Calculated properties

At the LDA level, monoclinic Cd2Sn2Se3Te (C2/m) (remark: doubtful: it includes the strain energy of another functional's geometry) shows an E_f of -0.40 eV/atom. According to PET-OMat-S (machine-learned potential), tetragonal Co3NiCu2 intermetallic (P4mm) has an E_f of 0.06 eV/atom. At the PET-OMat-S (machine-learned potential) level, tetragonal scandium silver silicide (ScAgSi2) (P4/nmm) shows an E_f of -0.26 eV/atom. At the BEEF-vdW level, MoSSe (Cm) (remark: doubtful: it includes the strain energy of another functional's geometry) shows an E_f of -0.75 eV/atom. According to MS1, tetragonal WPd8 intermetallic (I4/mmm) (remark: doubtful: it includes the strain energy of another functional's geometry) has an E_f of -0.14 eV/atom. At the r2SCAN level, rhombohedral titanium molybdenum carbide (Ti2Mo2C3) (R-3m) shows an E_f of -0.41 eV/atom. According to PBEsol, Zr2Cu2GeSiSb2 (P-4m2) has an E_f of -0.47 eV/atom. At the MS0 level, monoclinic TiSeTe (P2_1/m) (remark: doubtful: it includes the strain energy of another functional's geometry) shows an E_f of -0.97 eV/atom.